Calculated properties

Task: estimate the LC-ωPBE-D3(BJ)/SMD//B3LYP-D4 result for the Si–C cleavage reaction Si(OH)₂F–CH₃ + 2 HF in water (cluster model of low-k OSG) (associative route in 1 M pre-associated etchant with 3 extra explicit solvent waters) (remark: this method missed its lab check).
Answer: reactant-complex free energy at 25 °C, referenced to the free reactants 20.7 kJ/mol, relative Gibbs energy of TS1 (Si-F formation, 25 °C, separated reactants taken as zero) 62.0 kJ/mol, relative free energy ΔG of the adduct IM1 at 25 °C (separated reactants taken as zero) 43.9 kJ/mol, Gibbs free energy of TS2 (Si–F bond formation and 2 H transfers) relative to the separated reactants at 25 °C 100.2 kJ/mol, ΔG(IM2) relative to isolated reactants (adduct, T = 25 °C) 35.8 kJ/mol and Gibbs energy of the third transition state relative to the separated reactants (Si-C breaking and H transfer, 25 °C) 144.7 kJ/mol

Q: What does ωB97M-V/C-PCM//B3LYP-D4 give for the aqueous cleavage of the Si-O bond of Si(OH)3-OB(OH)2 (a cluster model of borosilicate glass) by water (helped by NH3) (3 further explicit waters, etchant at 1 mol/L, associative path) (remark: this method missed its lab check)?
A: The reactant-complex free energy at 25 °C, referenced to the free reactants is 11.4 kJ/mol, the relative Gibbs energy of TS1 (Si-O bond forming and H transfer, 25 °C, separated reactants taken as zero) is 47.7 kJ/mol, the Gibbs free energy of the intermediate (adduct) relative to the separated reactants at 25 °C is 32.5 kJ/mol, the ΔG_TS2 relative to the free reactants (Si-O breaking, T = 25 °C) is 55.7 kJ/mol and the relative Gibbs energy of the post-reaction complex (25 °C, separated reactants as zero) is 19.4 kJ/mol.

Task: estimate the ωB97M-V/SMD//B3LYP-D4 result for Si(OH)₂F–OSi(OH)₃ + H₃O⁺(aq) (Si–O acid hydrolysis, SiO₂ cluster model) (associative pathway, 6 additional explicit waters, etchant concentration 1 mol/L) (remark: this method missed its lab check; probably too high, as the hydronium must stay beside the bond).
Answer: reactant-complex free energy at 25 °C, referenced to the free reactants 12.2 kJ/mol, relative Gibbs energy of TS1 (Si-O bond forming and H transfer, 25 °C, separated reactants taken as zero) 55.5 kJ/mol, relative free energy ΔG of the adduct IM1 at 25 °C (separated reactants taken as zero) 50.3 kJ/mol, TS2 free energy referenced to the free reactants (H-transfer step, T = 25 °C) 55.0 kJ/mol, ΔG(IM2) relative to isolated reactants (adduct, T = 25 °C) 53.8 kJ/mol and Gibbs free energy of TS3 (Si-O bond cleavage) relative to the separated reactants at 25 °C 55.5 kJ/mol

Task: estimate the ωB97M-V/SMD//B3LYP-D4 result for the NH₃-aided aqueous reaction of water with the SiGe model cluster SiH₂(OH)-GeH₃ that breaks the Si–Ge bond (associative pathway, 3 additional explicit waters, etchant concentration 1 mol/L) (remark: this method missed its lab check).
Answer: reactant-complex free energy at 25 °C, referenced to the free reactants 20.9 kJ/mol, relative Gibbs energy of TS1 (Si-O bond forming and H transfer, 25 °C, separated reactants taken as zero) 49.0 kJ/mol, relative free energy ΔG of the adduct IM1 at 25 °C (separated reactants taken as zero) 40.5 kJ/mol, ΔG_TS2 relative to the free reactants (Si-Ge breaking, T = 25 °C) 42.8 kJ/mol, G(INT2) − G(separated reactants) at 25 °C (bond broken, new group on the center) 4.4 kJ/mol and Gibbs free energy of TS3 (H transfer) relative to the separated reactants at 25 °C 21.6 kJ/mol